amorphous oxide with a metal composition of In:Ga:Zn = 3:1:1, O atom (bonded to 3 In and 1 Zn; 3.91 Å from the defect) at interstitial H (charge -1; as H on metal; nearest metals In at 1.9 Å, In at 1.9 Å, Ga at 2.7 Å, Zn at 3.0 Å and Zn at 3.0 Å) | HSE06 on r2SCAN geometries (remark: such values missed their lab check; a learned potential made the glass; usually not the lowest form at this charge; includes a lasting rearrangement of the glass) | oxygen-17 quadrupolar coupling C_Q 2.53 MHz
MoO2(acac)2/H2O thermal ALD process for Mo on Mo(110), doses: 10 Pa for 2 s then 100 Pa for 10 s, with 5 s purges, acac: acetylacetonate | a mean-field microkinetic model on rev-vdW-DF2 (worse than guessing on published processes) (remark: this model missed its lab check; the model has no sink for the precursor's carbon, so any that stays limits growth; saturation is unsure, as dense layers rebuild the surface; no growth of Mo, with solid C favoured; that may be false, as this functional puts deposition too far uphill; not yet steady) | net growth per cycle (GPC) of Mo at 100 °C 0.00 atoms/nm²
gas-phase reaction SiH2Me2 + HF → SiHMe2F + H2 | r2SCAN-D4//PBE0-D3(BJ) (remark: not checked against measurements; the barrier from the reactants' complex may be much higher) | one-step enthalpic barrier at 298 K, measured from the isolated reactants 95.6 kJ/mol
(100)-oriented TiO2/ZrO2 superlattice in the rutile structure, 1 and 3 cation planes in turn, stress-free, space group P2, the ideal rutile cell's axes, single domain at 0 K and fixed strain | DFT (LDA) (remark: the same calculation in r2SCAN+rVV10 missed its lab check; the cell is polar, so this may be a frozen ferroelectric's response; undoped rutile TiO2 comes out much too soft) | min. principal dielectric constant (static) 29.9 | second-largest principal static dielectric constant 35.3 | maximum principal static relative permittivity 39.4